Computed values

crystal & space group & system & theory & result \\
\hline
BiFexAl1−xO3 (x = 0.125) & R3c & random solid solution & r²SCAN+U & mixing energy per atom (ΔE_mix) 7.0 meV per atom; solid-solution interaction parameter W 0.318 eV per shared site; net spin magnetization 0.00 μB per atom; calculated density 8.44 g/cm³; V/V_Vegard − 1 0.2 % \\
(LuxIn1−x)2Si2O7 (x = 0.75) & C2/m & random solid solution & r²SCAN & mixing energy per atom (ΔE_mix) 2.7 meV per atom; solid-solution interaction parameter W 0.080 eV per shared site; calculated density 5.94 g/cm³; V/V_Vegard − 1 0.0 % \\
ZnMgPN3 & Cmc2_1 & random solid solution & r²SCAN & mixing energy per atom (ΔE_mix) 1.0 meV per atom; solid-solution interaction parameter W 0.012 eV per shared site; calculated density 4.24 g/cm³; V/V_Vegard − 1 0.1 % \\
HfxMo1−xO2 (x = 0.625) & P2_1/c & random solid solution & r²SCAN & mixing energy per atom (ΔE_mix) 17.1 meV per atom; solid-solution interaction parameter W 0.219 eV per shared site; calculated density 8.86 g/cm³; V/V_Vegard − 1 0.4 % \\